Computed values

According to r2SCAN+rVV10, one triplet O2 molecule in amorphous-phase SiO2 (static, min.-energy site, 1 cell, d(center–nearest atom) = 3.25 Å in pristine glass, min. contact d(O···O) = 3.23 Å) (remark: a learned potential made the glass; the search can miss sites where the gas takes an electron or reacts) has a net molecular charge (Bader) of 0.00 e, a ratio of the molecule's spin magnetic moment to its gas-phase value of 1, a bond length of the molecule of 1.225 Å, a max. glass-atom displacement of 0.02 Å and a glass-network distortion energy ΔE_dist of 0.00 eV.